Calculations on the neutral Fe vacancy (next to 4 Al and 4 Fe) in cubic Fe3Al (Fm-3m, cubic) (32-site supercell, μ_Al at the Al-rich limit) with PBE yield a formation energy of 0.9 eV.
With PBEsol, we obtain for the neutral N vacancy in trigonal Hf2CN (P-3m1, trigonal) (36-atom supercell, elemental reference states) a formation energy of 2.6 eV.
With PET-OMat-S (machine-learned potential), we obtain for a neutral Hf-on-Si antisite (6-fold site) in monoclinic Hf3Si3P8 (C2, monoclinic) (28-atom supercell, elemental reference states) a formation energy of -2.1 eV.
Calculations on the neutral O vacancy in t-ZrO2 (24-site supercell, μ_Zr at the Zr-rich limit) with PBEsol yield a formation energy of 0.7 eV.
Calculations on a neutral Fe-on-Co antisite in Fe3Co2Ni (Cmmm) (24-atom cell, from the pure elements) with PBE yield a formation energy of 0.0 eV.
Calculations on the neutral Cd vacancy (site 3 of 5) in monoclinic Cd5HgS6 (Cm, monoclinic) (24-atom supercell, elemental reference states) with PET-OMat-S+D3(BJ) (machine-learned potential) yield a formation energy of 4.0 eV.
Calculations on the neutral O vacancy in KO3Cl phase II (R3m, rhombohedral) (45-atom supercell, elemental reference states) with r²SCAN+D3(BJ) (remark: doubtful: it includes the strain energy of another functional's geometry) yield a formation energy of 1.2 eV.
Calculations on a neutral native N interstitial in orthorhombic TaNbN2 (Pmma, orthorhombic) (32-atom supercell, elemental reference states) with PET-OMAD-S (machine-learned potential) yield a formation energy of 3.9 eV.
Calculations on a neutral Ni-on-Si antisite (site 3 of 4) in orthorhombic PtNi3Si4 (Pmc21, orthorhombic) (32-atom supercell, elemental reference states) with PBE yield a formation energy of 1.0 eV.
With r²SCAN+D3(BJ), we obtain for the neutral Al vacancy (site 1 of 2) in rhombohedral GaAlAs2 (R3m, rhombohedral) (32-atom supercell, elemental reference states) (remark: doubtful: it includes the strain energy of another functional's geometry) a formation energy of 4.5 eV.
With PET-OMat-S (machine-learned potential), we obtain for a neutral Ru vacancy in FeSi-type RuSi (P213) (32-atom cell, Si-rich) a formation energy of 0.2 eV.
Calculations on a neutral Ni-on-Cu antisite in orthorhombic Ni2CuAl3 (Cmmm, orthorhombic) (24-atom supercell, elemental reference states) with PET-OMat-S (machine-learned potential) yield a formation energy of -0.9 eV.